Calculated properties

## Pt6CdAg3 [Pm, monoclinic]
WC results
remark: doubtful: it includes the strain energy of another functional's geometry
mixing enthalpy with respect to R-3m Pt3Ag2 and R-3m Pt3Cd2: -21.16 meV/atom